## CeTeCl (Pnma)
r2SCAN+rVV10 results
m*_DOS (electrons): 37 mₑ
300 K effective density of conduction-band states N_C: 5.7e+21 cm^-3
gap to the next-higher conduction band in the same spin channel: 0.00 eV
effective hole mass: 28 mₑ
m_dh*: 11 mₑ
300 K effective density of valence-band states N_V: 9.1e+20 cm^-3

## CeAsO3 (P2_1/c)
r2SCAN+U results
spin splitting between the valence band edges: 1.49 eV
opposite-spin conduction band edge above the CBM: 0.49 eV

## ZnTeO4 (Pbcn)
r2SCAN + spin-orbit coupling results
electronic band gap at the r2SCAN+SOC level: 1.28 eV

## Sc2PtAl8 intermetallic (P4/mmm)
r²SCAN results
nearest-neighbour Pt–Al distance: 2.52 Å
Al–Al nearest-neighbor distance: 2.83 Å
nearest-neighbour Sc–Al distance: 2.89 Å

## sodium osmium cadmium hydride Na2OsCdH6 (P-3m1)
r2SCAN shifted to the HSE06 gap results
long-wavelength limit of the optical refractive index n_∞: 1.92
clamped-ion dielectric permittivity ε(∞): 3.71
n at 589 nm: 1.98
birefringence in the long-wavelength limit: 0.317
birefringence (λ = 589 nm): 0.368
Abbe's number: 21

## radium ytterbium copper sulfide RaYbCuS3 (Cmcm)
r²SCAN results
occupied S 3p band center relative to the Fermi level: -2.57 eV

## BaLaCuTeS2 (Cmcm)
r2SCAN + spin-orbit coupling results
spin-orbit-induced spin splitting in the valence band: 0.00 meV
VB spin-splitting coefficient α: 0.00 eV Å
magnitude of the conduction-band spin splitting: 0.00 meV
SOC-induced spin-splitting parameter α (conduction band): 0.00 eV Å

## strontium lanthanum magnesium nitride SrLa2MgN (P4/mmm)
r2SCAN+rVV10 results
colour parameter L*: 75
color coordinate a*: 1
CIE 1976 b* coordinate: 1
CIELAB chroma C*: 1

## titanium platinum antimonide Ti5PtSb2 (I4/mcm)
r²SCAN results
calculated band gap with SOC: 0.00 eV

## La2NiIrO6 (P-1)
r2SCAN+U results
abs(C_Q) for Ni: 6.29 MHz
highest-frequency Ni NQR line: 3.17 MHz

## NiHoO3 perovskite (Pnma)
r2SCAN+U results
formation energy from the elements: -2.55 eV/atom

## Al2IrCo2FeMn2 (P-4m2)
r²SCAN results
magnetic moment per atom: 0.88 μ_B/atom

## Ba3In7Sn4 intermetallic (C2/m)
r²SCAN results
per-atom electron population of the occupied Sn(5s) states: 1.4
occupied Sn 5s band center relative to the Fermi level: -7.34 eV
per-atom electron population of the occupied Sn(5p) states: 2.9
occupied Sn 5p band center relative to the Fermi level: -2.78 eV

## UTa2OS6Cl6 (P-1)
r2SCAN+rVV10 results
mean net atomic charge of U from Bader analysis: 2.32 e
mean net atomic charge of Ta from Bader analysis: 2.42 e
mean net atomic charge of O from Bader analysis: -1.23 e
mean net atomic charge of S from Bader analysis: -0.40 e
mean net atomic charge of Cl from Bader analysis: -0.59 e

## Zn2Ti4CN (P-3m1)
r²SCAN results
mean net atomic charge of Ti from Bader analysis: 1.46 e
mean net atomic charge of Zn from Bader analysis: -0.92 e
mean net atomic charge of C from Bader analysis: -2.07 e
mean net atomic charge of N from Bader analysis: -1.93 e

## strontium yttrium nickel phosphide SrYNi2P2 (P-3m1)
r²SCAN results
imaginary part of the dielectric constant due to interband transitions at 3 eV: 4.7
imaginary part of the dielectric constant due to interband transitions at 5 eV: 7.1

## Mg2Ag8Au (C2/m)
r²SCAN results
formation energy from the elements: -0.10 eV/atom

## francium barium antimonide FrBaSb (Pnma)
r2SCAN+rVV10 results
calculated E_gap: 1.38 eV

## cesium potassium sodium sulfide Cs2KNaS2 (Ibam)
r2SCAN+rVV10 shifted to the HSE06 gap results
optical absorption edge at 1 μm⁻¹ (direct transitions only): 3.66 eV
calculated excess of the optical onset over the energy gap: 0.14 eV
optical absorption edge at 10 μm⁻¹ (direct transitions only): 4.30 eV
direct optical absorption coefficient α at λ = 589 nm: 0.00 per μm
limiting efficiency of a 0.5-micrometre-thick solar cell based on the direct absorption spectrum: 0.7 %

## CuSrSF (P4/nmm)
r²SCAN results
bulk modulus K: 74 GPa

## CoOs(NH3)6(SCN)6 (P-1)
r2SCAN+rVV10 results
pressure derivative of the band gap: -27.4 meV/GPa
calculated bandgap volume deformation potential α_V: 0.60 eV
calculated direct-gap volume deformation potential a_V: 0.23 eV
K: 21.9 GPa

## Na4Pd3O8 (R-3m)
r²SCAN results
mean net atomic charge of Na from Bader analysis: 0.87 e
mean net atomic charge of Pd from Bader analysis: 1.46 e
mean net atomic charge of O from Bader analysis: -0.98 e

## Li2Ti2P3O12 (Pbcn)
r2SCAN+U results
m*_DOS (electrons): 5.0 mₑ
300 K effective density of conduction-band states N_C: 2.8e+20 cm^-3
gap to the next-higher conduction band in the same spin channel: 0.00 eV
separation between E_c↑ and E_c↓: 1.28 eV
effective hole mass: 17 mₑ
m_dh*: 6.8 mₑ

## C8H12NO5PS2 (P2_1/m)
HSE results
calculated E_gap: 5.27 eV

## Sr6YCr(BO3)6 (R-3)
r2SCAN+U results
per-atom electron population of the occupied Y(4d) states: 1.1
yttrium 4d band centre (filled states only, valence band top at zero): -3.57 eV
per-atom electron population of the occupied Cr(3d) states: 4.1
chromium 3d band centre (filled states only, valence band top at zero): -1.95 eV
per-atom electron population of the occupied B(2p) states: 1.0
boron 2p band centre (filled states only, valence band top at zero): -4.54 eV

## CsLiNpBr6 (P-31c)
r2SCAN+rVV10 shifted to the HSE06 gap results
real part of the refractive index at 589 nm with the electric field perpendicular to c: 1.78
index of refraction for c-polarized light (589 nm): 1.76

## lithium actinium zirconium nitride LiAcZr2N4 (Cmcm)
r²SCAN results
m*_DOS (electrons): 0.40 mₑ
300 K effective density of conduction-band states N_C: 6.4e+18 cm^-3
energy distance from the lowest conduction band to the next: 0.71 eV
effective hole mass: 1.1 mₑ
m_dh*: 2.1 mₑ
300 K effective density of valence-band states N_V: 7.6e+19 cm^-3

## RuLi4SiO6 (C2)
r²SCAN results
volume: 8.4 Å³ per atom

## Ti4CrFe3 intermetallic (P4/mmm)
r²SCAN results
remark: metallic, and in good metals electrons carry most of the heat
Pugh's ratio B/G: 1.78
longitudinal elastic wave velocity (v_l): 6.92 km/s
v_t: 3.92 km/s
v_m: 4.36 km/s
Debye temperature (Θ_D): 551 K
minimum phonon thermal conductivity: 1.5 W m-1 K-1

## potassium mercury uranium iodide K2HgUI6 (R3)
HSE results
calculated lowest direct bandgap: 1.98 eV

## Rb2LiCmBr6 (Fm-3m)
r2SCAN+rVV10 shifted to the HSE06 gap results
long-wavelength limit of the optical refractive index n_∞: 1.74
clamped-ion dielectric permittivity ε(∞): 3.04
n at 589 nm: 1.77
Abbe's number: 38
optical absorption edge at 1 μm⁻¹ (direct transitions only): 5.47 eV
calculated excess of the optical onset over the energy gap: 0.15 eV

## C11H20AuClN4O (P-1)
r2SCAN+rVV10 results
energy separation between the two highest valence bands: 0.11 eV